Computed values

PET-MAD-S 1.6+D3(BJ) (machine-learned potential) run on trigonal BiSb11Te12 [No. 164], middle dopant–dopant configuration finished: defect–defect interaction energy (negative if attractive) = 0.004 eV
hybrid DFT (HSE06) run on triclinic InSn5O3F3Br3 [No. 1], middle dopant–dopant configuration (remark: doubtful: it includes the strain energy of another functional's geometry) finished: defect–defect interaction energy (negative if attractive) = -0.813 eV
SevenNet-0 (machine-learned potential) run on monoclinic Pd2Au16In9 [No. 8], dopants on mutually distant sites finished: defect–defect interaction energy (negative if attractive) = -0.017 eV
MS0 run on orthorhombic Y7PbN8 [No. 69], small pair separation (remark: doubtful: it includes the strain energy of another functional's geometry) finished: defect–defect interaction energy (negative if attractive) = 0.036 eV
DFT-PBEsol run on Ru4Al7Sb [P-1], far pair (remark: doubtful: the cells may differ in a second way, such as a distortion that only some of them made, so their differences needn't come from the stated change) finished: defect–defect interaction energy (negative if attractive) = -0.693 eV
HSEsol run on PdSi7O16 [P1], middle pair (remark: doubtful: it includes the strain energy of another functional's geometry) finished: defect–defect interaction energy (negative if attractive) = 0.052 eV
r²SCAN+D3(BJ)-ATM run on tetragonal Mg7BiTe8 [No. 115], dopants on mutually distant sites (remark: doubtful: the cell, or its vacuum, may be too small for this result) finished: defect–defect interaction energy (negative if attractive) = -0.346 eV
HISS run on triclinic NbSi7N8O4 [No. 1], small pair separation (remark: doubtful: it includes the strain energy of another functional's geometry) finished: defect–defect interaction energy (negative if attractive) = -0.648 eV